InGaNAs (space group R3m, no. 160) | DFT-PBEsol | near-Fermi-level density of states (DOS, window half-width ≈ 0.2 eV) 0.110 states/eV per atom
Ta₄WZr₂C₇ (space group Cm, no. 8) | DFT (r2SCAN) | average distance from the Zr site to its 6 nearest neighbors 2.309 Å
rutile hafnium dioxide | DFT-PBE | compression modulus 217 GPa [experiment: HfO2 (PbCl2 type, Pnma): bulk modulus = 340 GPa]
Ag₂CuIn (space group Pmm2, no. 25) | DFT-PBE | volume per atom 18 Å^3/atom
GaB2PAs2 (space group P3m1) | DFT-PBEsol | calculated Eg 0.0 eV
NiNbO₃ (space group P1, no. 1) | PBE+U | formation energy -2.1 eV/atom
CoCu3 (space group P4/mmm) | PET-OMat-S (machine-learned potential) | formation energy 0.1 eV/atom
YSc₄InN₆ (space group P4mm, no. 99) | PET-OMat-S (machine-learned potential) | compression modulus 171 GPa